Computed values

| compound | space group | functional | remark | energy of mixing from GeTe and SnTe in the P3m1 structure [meV/atom] |
|---|---|---|---|---|
| ordered Sn₀.₅Ge₀.₅Te | Pm | r²SCAN | doubtful: it includes the strain energy of another functional's geometry | 8.072 |